* Co3Al (P-6m2), (11-20) surface, 3.8 Å film: PBEsol+SOC WF 4.31 eV
* Zn6SeTe5 (Cm), neutral Te vacancy defect (site 5 of 5), 36-atom cell, μ_i = μ_i(pure element): r2SCAN+SOC (remark: doubtful: it includes the strain energy of another functional's geometry) formation energy 3.29 eV
* CaMgAl (P-62m), (10-10) surface, 13.5 Å film: HSE03 calculated energy band gap 0.00 eV
* CaGeO3(11-20) (R-3), 10.3 Å thick film: vdW-DF3-opt2 VBM depth below vacuum 6.42 eV
* ordered Mg0.5Cd0.5S0.75Te0.25(11-20) (P3m1), 4.2 Å thick film: HSE06 calculated energy band gap 3.56 eV
* YMoN3 (Cmcm): optPBE-vdW bulk modulus B 144 GPa
* SnY4SbSe2 (P2/m): PBEsol bulk modulus B 69 GPa
* HgCd2SeTe2 (Cmc21): TM calculated energy band gap 0.40 eV
* ordered Hf0.8Ti0.2S0.2Se1.8 (Cm), isolated sheet, 2L: r2SCAN+rVV10 calculated energy band gap 0.44 eV
* GaAlSe3, neutral Al-on-Ga antisite in a sheet, 60-atom cell: PBEsol VBM depth below vacuum 6.11 eV
* NbTiSb(100) (P4/nmm), 8.8 Å thick film: vdW-DF3-opt2 (remark: doubtful: it includes the strain energy of another functional's geometry) surface energy γ 1.90 J/m^2
* ScCo4Sn2Ge4 (I-42m): HSEsol calculated energy band gap 0.00 eV
* Pb3CaGe2O8 (C2): PBEsol0 volume per atom 14.8 Å^3/atom
* pyrite-type SnO2 (Pa-3): TPSS (remark: doubtful) 589 nm extinction coefficient 0.182
* Sn2Ti6O(111) (Fm-3m), 14.3 Å thick film: LDA (remark: doubtful: it includes the strain energy of another functional's geometry) surface energy γ 1.95 J/m^2
* AlB2N3 (Pm), neutral N vacancy defect (site 2 of 6), 48-atom cell, μ_i = μ_i(pure element): SevenNet-0 (machine-learned potential) formation energy 3.82 eV